Simulation summary

Compound, Symmetry, System, Method, Remark, Electron effective mass m* [m0], expt.
CdZnCl4, I-4, -0.5% biaxial strain in the (100) plane, DFT-PBEsol, -, 0.45, -
ZnBiAlS4, I-4, -, DFT (LDA), -, 0.95, -
Hf2LaNaO6, #121, -, WC, doubtful, 1.21, -
thallium lead iodide (TlPbI3), #221, -, DFT-PBE, -, 0.17, -
ordered Hf0.4Zr0.6S1.4Se0.6, #156, -, GLLB-SC, -, 0.71, -
ordered GaP0.5As0.5, #35, -2% uniaxial strain along [100], DFT-PBEsol, doubtful, 0.17, -
zirconium(IV) chloride (ZrCl4), #13, -1% uniaxial strain along [100], optB88-vdW, -, 2.59, -
silicon dioxide (SiO2), #15, "-2.25% uniaxial strain along [100], other dimensions held", DFT-r2SCAN, -, 0.53, "SiO2 (amorphous): electron mass = 0.5 m_e (film, tunnelling effective mass, thermally grown thin oxide, Fowler-Nordheim tunnelling)"
lithium hydroxide (LiOH), #129, -1% biaxial strain in the (001) plane, rev-vdW-DF2, doubtful: the differences between the cells may be largely numerical noise or rounding, 0.69, -
RbCuTiN2, P-4m2, -, DFT-PBE, -, 0.43, -
F2H2LiLu, #160, -, optB88-vdW, doubtful, 4.57, -
lithium indium selenide (LiInSe2), #156, -, DFT-r2SCAN, -, 0.14, -